Simulation summary

r2SCAN+D3(BJ) gives AgH₄C₂N₃Te₂ [P2₁/c] a theoretical band gap of 2.69 eV. SCAN+rVV10 gives Ga₂Al₃BN₆ [R3] a theoretical band gap of 3.74 eV. GW (G0W0@HSE06) predicts that MgCd2SSe2 [P3m1] has a theoretical band gap of 1.39 eV. optB86b-vdW gives Ti₆PdSn [P-3] a theoretical band gap of 0.00 eV. HSE06 gives Hg₃Sn₂Se₂Te₃ [C2/m] a theoretical band gap of 0.00 eV. HSE06 gives CoCu₃C₆N₆ [P-31m] (lattice fixed to that of CoAg₃C₆N₆) a theoretical band gap of 3.89 eV. HSE06 gives Ca2V3O8 [C2/m] (+1.5% biaxial strain in the (001) plane, other dimensions held) a theoretical band gap of 2.57 eV. HSE06@PBE predicts that Ba₃WO₆ [Fm-3m] has a theoretical band gap of 4.39 eV. HSE06 gives NiZnC₄N₄ [P4₂/mcm] (under 3 GPa pressure) a theoretical band gap of 4.86 eV. HSE06@PBE predicts that LiLuF₄ [P2/c] has a theoretical band gap of 10.08 eV. Experiment gives LiLuF4 (scheelite, I41/a) a band gap of 10.4 eV (single crystal). r2SCAN0 predicts that RbRuO₃ [P2₁/c] (lattice fixed to that of KRuO₃) (remark: doubtful) has a theoretical band gap of 3.24 eV. HSE06 predicts that ZnK₂CdF₆ [P4/mmm] (under 3 GPa pressure) has a theoretical band gap of 5.15 eV.